- SrGe2O5 (C2/c): HSE calculated least direct gap 4.40 eV, calculated band gap with spin-orbit coupling 4.35 eV